A random alloy of Ni2.25Co0.75B (Pnma) was studied in DFT (r2SCAN), where its mean magnitude of ms(Co) inside atomic spheres equals 1.57 μ_B and its mean magnitude of ms(Ni) inside atomic spheres equals 0.16 μ_B.
Within r²SCAN+rVV10, a random substitutional alloy of Hg₀.₇₃₃Ti₀.₂₆₇Se (F4̄3m, no. 216) (remark: The cell didn't keep the structure that is given, since its atoms moved up to 1.5 Å from their sites, so its values are those of a distorted form) is found to have a mean magnitude of ms(Ti) inside atomic spheres of 1.01 μ_B.
Within DFT (r2SCAN), a random alloy of La2Cu0.5Pd0.5O4 (I4/mmm) is found to have a mean magnitude of ms(Cu) inside atomic spheres of 0.49 μ_B.
Within DFT (r2SCAN), a random substitutional alloy of Ti₁.₁₆₇V₃.₈₃₃Se₄ (I4/m, no. 87) is found to have a mean magnitude of ms(V) inside atomic spheres of 1.79 μ_B and a mean magnitude of ms(Ti) inside atomic spheres of 0.59 μ_B.
Within r²SCAN+rVV10, a random substitutional alloy of Pb₀.₉₃₈Ni₀.₀₆₂S (Fm3̄m, no. 225) is found to have a mean magnitude of ms(Ni) inside atomic spheres of 1.43 μ_B.
Within DFT (r2SCAN), a random substitutional alloy of Gd₀.₂₅Y₀.₇₅VO₄ (I4₁/amd, no. 141) is found to have a mean magnitude of ms(Gd) inside atomic spheres of 6.87 μ_B.
A random substitutional alloy of YCr₀.₂₅Mn₀.₇₅O₃ (Pnma, no. 62) was studied in r²SCAN+U, where its mean magnitude of ms(Cr) inside atomic spheres equals 2.42 μ_B and its mean magnitude of ms(Mn) inside atomic spheres equals 3.35 μ_B.
A random substitutional alloy of GdV₀.₃₇₅Ga₀.₆₂₅O₃ (Pnma, no. 62) was studied in r²SCAN+U, where its mean magnitude of ms(Gd) inside atomic spheres equals 6.85 μ_B and its mean magnitude of ms(V) inside atomic spheres equals 1.50 μ_B.